Simulation summary

interstitial Si near the interface of SiO2 on Si(001) (model 3), 4.2 Å deep in a-SiO2 from interface 1, 4 O bonded in charge state +2, 3 O + 1 Si bonded in charge state 0 by HSE (remark: one site in one model; the defect moves or rebonds away from this site) -> total spin magnetic moment (q = +2) 0.00 μB, minimum bond length at the Si atom (Si–O bond), charge state +2 1.577 Å, IAO charge of the Si atom, charge state +2 1.83 e